First-principles data

With HSE06 hybrid DFT, we obtain for Ti4Fe in I4/m, #87 a volume of 15 Å³ per atom.